Cu₆Ga₂BiSb (space group P6̄m2, #187) by PET-OMAD-S (machine-learned potential) => heat of formation 0.18 eV/atom
ordered Ga₂CS₀.₅Se₀.₅ (space group I4̄, #82) by GGA-PBEsol => heat of formation -0.09 eV/atom
L12-ordered CoPt₃ by GGA-PBEsol => heat of formation -0.05 eV/atom
Ta2Mo5 (space group I4/mmm) by LDA => heat of formation -0.14 eV/atom
Bi₂SbTe₃ (space group P3̄m1, #164) by vdW-DF3-opt1 => heat of formation -0.19 eV/atom
Au₂CdSiS₃Te (space group Cm, #8) by HSE => heat of formation -0.31 eV/atom
BaAgIn₆ (space group P4/mmm, #123) by LDA => heat of formation -0.32 eV/atom
Zr₃CrSe₈ (space group P3̄m1, #164) by rev-vdW-DF2 => heat of formation -1.10 eV/atom
LiNi2As2 (space group I4/mmm) by LDA => heat of formation -0.34 eV/atom
Ta₂NbN₃ (space group P6̄, #174) by LDA (remark: doubtful: it includes the strain energy of another functional's geometry) => heat of formation -1.56 eV/atom
TiNb₂Cd (space group P4₂/mmc, #131) by LDA (remark: doubtful: it includes the strain energy of another functional's geometry) => heat of formation 0.10 eV/atom
AgCu₂Sn₄ (space group R3̄m, #166) by LDA => heat of formation 0.05 eV/atom
KIrS₂ (space group P3̄m1, #164) by RPA@r2SCAN => heat of formation -0.89 eV/atom
Zr₃Ni₄ (space group I4/mmm, #139) by AM05 (remark: doubtful: it includes the strain energy of another functional's geometry) => heat of formation -0.30 eV/atom
LaAu₆Si₂ (space group P4/mmm, #123) by N12 => heat of formation -0.42 eV/atom
Ir6GaAl5 (space group Cmmm) by r²SCAN => heat of formation -0.93 eV/atom
ordered W₀.₂₅Mo₀.₇₅S₀.₅Se₁.₅ (space group P3m1, #156) by HSE06+D3(BJ) (remark: doubtful: it includes the strain energy of another functional's geometry) => heat of formation -0.78 eV/atom
Y₅ScAl₂O₂ (space group Amm2, #38) by SOGGA (remark: doubtful: it includes the strain energy of another functional's geometry) => heat of formation -1.39 eV/atom
PdPt₃Sn₈ (space group Pm3̄m, #221) by TM => heat of formation -0.48 eV/atom
Na₂AgBiS₄ (space group P4/n, #85), P4̄ chemical order, 33% hetero-pairs by PET-OMAD-S (machine-learned potential) => heat of formation -0.45 eV/atom
Sr₂BiI (space group Imma, #74) by r²SCAN => heat of formation -1.50 eV/atom
CsCaSbCl₆ (space group P312, #149) by PET-OMat-S (machine-learned potential) => heat of formation -1.86 eV/atom
ordered GeS₀.₄Se₀.₆ (space group I4/mmm, #139) by LDA (remark: doubtful: it includes the strain energy of another functional's geometry) => heat of formation -0.32 eV/atom
ScPt₅Pb₂ (space group I4/mmm, #139) by r²SCAN => heat of formation -0.63 eV/atom